Si(100)-(2×1), with one H on each dimer atom, etch step (*Si)SiCl3 → *SiCl + SiCl2(g) (SiCl2 leaving; once the site has reacted with 2 HCl), 1.18 nm² cell; RPBE//r2SCAN+rVV10 (remark: r2SCAN+rVV10 missed its lab check on desorption); E_rxn to the isolated products 0.73 eV; E_des(product) -0.16 eV
clean Ru(0001), reaction Ru(chd)(CO)3 → Ru(chd)(CO)2* + CO* (Ru(chd)(CO)3 = tricarbonyl(1,3-cyclohexadiene)ruthenium), in-plane cell area 1.01 nm²; optB88-vdW//r2SCAN+rVV10 (remark: not checked against measurements); E(adsorbed products) − E(separated reactants), with the surface annealed -3.99 eV
the reaction CH2CHCHCH2* + O* → CH2CHCCH2* + OH* on Rh(211); RPBE//rev-vdW-DF2 (remark: not checked against measurements); reaction energy relative to isolated adsorbed species, without coadsorbate interactions 0.77 eV
the reaction CH3CHC* → CH2CHC* + H* on Si-terminated PtSi(011) (axes b < a < c); rev-vdW-DF2 (remark: not checked against measurements; the surface itself rearranges); reaction energy relative to isolated adsorbed species, without coadsorbate interactions -0.37 eV
SiCH3* + H* → CH4* + Si* on the silicon-terminated (10-12) surface of NbSi2; RPBE//rev-vdW-DF2 (remark: not checked against measurements); reaction energy relative to isolated adsorbed species, without coadsorbate interactions 0.36 eV
Al–Cl bond cleavage in adsorbed AlCl on Mo(321), leaving Al* and Cl*; RPBE//rev-vdW-DF2 (remark: this method puts whole depositions too far uphill); reaction energy relative to isolated adsorbed species, without coadsorbate interactions -0.51 eV
N2(ads) → 2 N(ads) on mixed-terminated (Al/Co) CoAl(110); optB88-vdW//rev-vdW-DF2 (remark: not checked against measurements); reaction energy relative to isolated adsorbed species, without coadsorbate interactions -0.61 eV
*CH3C(CH)CH → *CH3CCH + *CH on the Si-terminated (110) facet of Mo3Si; r2SCAN+rVV10//rev-vdW-DF2 (remark: not checked against measurements); reaction energy relative to isolated adsorbed species, without coadsorbate interactions 0.81 eV